Calculations on In4Au4Ba3 (I-43m, #217) with r2SCAN yield a number of 5p electrons per barium atom in filled states of 6.0, a band center ε_5p − EF of occupied Ba states of -14.20 eV, a number of 5d electrons per gold atom in filled states of 9.7, a band center ε_5d − EF of occupied Au states of -4.67 eV, a number of 5s electrons per indium atom in filled states of 1.5 and a band center ε_5s − EF of occupied In states of -5.38 eV.
Calculations on PdNi2CoSc4 (R-3m, #166) with r2SCAN yield a number of 3d electrons per scandium atom in filled states of 1.9, a band center ε_3d − EF of occupied Sc states of -2.16 eV, a number of 3d electrons per cobalt atom in filled states of 7.9, a band center ε_3d − EF of occupied Co states of -2.09 eV, a number of 3d electrons per nickel atom in filled states of 8.8 and a band center ε_3d − EF of occupied Ni states of -2.19 eV.